Compound; Space group; Functional; Result
Al₅Co₂Rh₂Ru; P2/m; r²SCAN; "average nearest-neighbor distance around Ru (CN = 8) 2.530 Å; average nearest-neighbor distance around Rh (CN = 8) 2.562 Å"
Ru₄Fe₂Ti₃Si₃; Imm2; r²SCAN; average nearest-neighbor distance around Ru (CN = 8) 2.549 Å
Ti4Ru2Ir; P-1; r²SCAN; average nearest-neighbor distance around Ru (CN = 8) 2.666 Å